[hybrid DFT (HSE06)] MnF3 (space group C2/c): calculated least direct gap = 2.37 eV, density = 3.40 g/cm³; vs lab value: density 3.701 g/cm³ (monoclinic, VF3 type, powder, 291 K, X-ray diffraction)
[r2SCAN+U] Na5Fe3O8 (space group P4_32_12): density = 3.93 g/cm³